substitutional Cl on the Ni site at the NiAl(110)/Ru(0001) coincidence interface, 0.93 nm² of interface per solute atom, supercell with 8:15 surface cells, rotation angle 30°, in-plane strains in Ru of -0.2% and -2.2% | RPBE (remark: the same calculation in r2SCAN missed its lab check; an idealized interface, with no sites tried inside the Ru; the conductor would break within itself first) | Rice-Wang change in the work of separation per solute atom (negative if embrittling) (solute on the Ru fracture surface) -2.79 eV
P substituting for Al at the Σ5 (310)[001] symmetric tilt grain boundary in NiAl with the CsCl structure, solute coverage of one atom per 0.78 nm² | r2SCAN meta-GGA (remark: not checked against measurements; the host has moments that may be an artifact) | Rice-Wang change in the work of separation per solute atom (negative if embrittling) (solute at its most stable site on either fracture surface) -0.70 eV | change in the work of separation per area (solute at its most stable site on either fracture surface) -0.14 J/m² | free-surface segregation energy from a substitutional site in bulk NiAl (negative if bound) (solute at its most stable site on either fracture surface) -1.53 eV
interstitial O at the coincidence interface of B20 CoSi(001) with Ru(0001), 0.96 nm² of interface per solute atom, supercell with 5:15 surface cells, rotation angle 11.6°, in-plane strains in Ru of 2.5% and -1.4% | RPBE (remark: the same calculation in r2SCAN missed its lab check; an idealized interface, with no sites tried inside the Ru; the interface was relaxed in a higher electronic state; the host has moments that may be an artifact; the conductor would break within itself first) | Rice-Wang change in the work of separation per solute atom (negative if embrittling) (solute on the Ru fracture surface) -2.34 eV
As substituting for Si at the (211) twin boundary in C11b MoSi2, one solute atom per 0.85 nm² | RPBE (remark: not checked against measurements) | Rice-Wang change in the work of separation per solute atom (negative if embrittling) (solute at its most stable site on either fracture surface) -1.20 eV
B at the bcc Mo Σ13 (510)[001] symmetric tilt boundary, solute coverage of one atom per 0.76 nm² | r2SCAN meta-GGA (remark: only its sign was checked against measurements) | Rice-Wang change in the work of separation per solute atom (negative if embrittling) (solute at its most stable site on either fracture surface) 0.80 eV | change in the work of separation per area (solute at its most stable site on either fracture surface) 0.17 J/m²
S at the coincidence interface of Ir(111) with Ti(0001), one solute atom per 1.02 nm², matched at 16:13 surface cells, rotated by 13.9°, Ti strained by 2.7% and 2.7% | r2SCAN meta-GGA (remark: this method missed its lab check; an idealized interface, with no sites tried inside the Ti; the interface's composition is only metastable; a lower structure may exist; a lower, rearranged form isn't counted; the conductor would break within itself first) | Rice-Wang change in the work of separation per solute atom (negative if embrittling) (solute on the Ti fracture surface) -4.68 eV | change in the work of separation per area (solute on the Ti fracture surface) -0.73 J/m²
Al-site S at the [1-10] symmetric tilt Σ3 (112) grain boundary in CsCl-type RuAl, solute coverage of one atom per 0.87 nm² | RPBE (remark: not checked against measurements) | Rice-Wang change in the work of separation per solute atom (negative if embrittling) (solute at its most stable site on either fracture surface) -1.77 eV
Ag at the Σ27 (115)[1-10] symmetric tilt grain boundary in fcc Cu, one solute atom per 1.00 nm² | RPBE (remark: only its sign in r2SCAN was checked against measurements) | Rice-Wang change in the work of separation per solute atom (negative if embrittling) (solute at its most stable site on either fracture surface) -0.27 eV